First-principles data

formula	case	functional	remark	Cl–Si separation at the saddle point for the bond that forms [angstrom]	Si–O separation at the saddle point for the bond that breaks [angstrom]	lower bound for the imaginary normal-mode frequency of the first-order saddle point [cm^-1]
amorphous SiO2 with 4.1 Si-CH3 per nm²	reaction HfCl4 → HfCl3* + Cl*, 1.45 nm² cell	r2SCAN+rVV10	an unconfirmed saddle; one patch of a glass that a learned potential made; the slab may have a lower form	2.32	2.17	120